| formula | space group | case | functional | remark | maximum zone-center phonon frequency (no LO-TO splitting) [cm-1] |
|---|---|---|---|---|---|
| BaYSe2F | P4/mmm | -3% biaxial strain in the (001) plane, other dimensions held | DFT (PBEsol) | without LO-TO splitting | 442 |
| Zr₈CuRuRh₂ | I4/mmm, tetragonal | - | r2SCAN meta-GGA | without LO-TO splitting | 232 |
| MgY2ZrN4 | I-42m | on the lattice of MgIn2ZrN4 | r2SCAN meta-GGA | without LO-TO splitting | 725 |
| Sc₂ZnTiO₆ | R3̄, rhombohedral | - | DFT (PBEsol) | without LO-TO splitting | 699 |
| SnGeSi | C2/m, monoclinic | -2.4% biaxial strain in the (100) plane | r2SCAN meta-GGA | without LO-TO splitting | 461 |
| ScNi₄In | Cmmm, orthorhombic | - | MACE-MPA-0 (machine-learned potential) | without LO-TO splitting | 316 |
| GeSi₂ | Imm2, orthorhombic | - | r2SCAN meta-GGA | without LO-TO splitting | 486 |
| Ge₂TeSe₄S₂ | C2, monoclinic | on the lattice of Sn2TeSe4S2 | r2SCAN+rVV10 | without LO-TO splitting | 293 |